Computed values

| Compound | Symmetry | Case | Theory | Result |
|---|---|---|---|---|
| Pb7S2Se2Te3 | #2 | - | MACE-MPA-0 (machine-learned potential) | ΔEf -0.49 eV/atom |
| Si7C | #121 | (100) face, 10.3 Å thick film | HSE | computed smallest direct gap 0.537 eV |
| Al2PdPt2Zr3Mg | #38 | (010) face, 12.4 Å thick film | HSE | work function φ 3.89 eV |
| Mo2WS6 | #8 | neutral antisite S on the Mo sublattice (SMo), calculated in a cell of 36 atoms | HSE06+D3(BJ) | computed width of the largest electronic gap close to EF 0.608 eV; computed gap between the highest occupied and lowest unoccupied levels 0.608 eV |